## CsAt₂F [P4/mmm, No. 123]
r²SCAN+rVV10 shifted to the HSE06 gap results
refractive index in the long-wavelength limit: 2.09
optical dielectric constant: 4.37
RI at 589 nm: 2.24
optical anisotropy Δn in the long-wavelength limit: 0.784
birefringence at 589 nm: 1.071
photon energy at which the direct absorption coefficient reaches 1 μm⁻¹: 2.97 eV

## MnNb₄O₁₂ [P1, No. 1]
r²SCAN+U shifted to the HSE06 gap results
refractive index in the long-wavelength limit: 2.27
optical dielectric constant: 5.16
RI at 589 nm: 2.36
optical anisotropy Δn in the long-wavelength limit: 0.043
birefringence at 589 nm: 0.050
Abbe number Vd: 19

## Er₂Mo₃O₁₀(SeO₃)₂·H₂O [P2₁/m, No. 11]
r²SCAN shifted to the HSE06 gap results
refractive index in the long-wavelength limit: 2.08
optical dielectric constant: 4.32
RI at 589 nm: 2.15
optical anisotropy Δn in the long-wavelength limit: 0.123
birefringence at 589 nm: 0.143
photon energy at which the direct absorption coefficient reaches 1 μm⁻¹: 3.48 eV

## K₃PrDy₂Te₆ [C2/m, No. 12]
r²SCAN+rVV10 shifted to the HSE06 gap results
refractive index in the long-wavelength limit: 2.50
optical dielectric constant: 6.26
RI at 589 nm: 2.81
optical anisotropy Δn in the long-wavelength limit: 0.181
birefringence at 589 nm: 0.331
photon energy at which the direct absorption coefficient reaches 1 μm⁻¹: 2.76 eV